{"compound": "Au1 C2 Na1", "space_group": "#123", "system": "(110) surface plane, film thickness 13.1 Å", "method": "r2SCAN+D3(BJ)", "calculated lowest direct bandgap [eV]": 1.479}
{"compound": "Cd2 S1 Te1", "space_group": "#26", "method": "DFT-LDA", "calculated lowest direct bandgap [eV]": 0.390}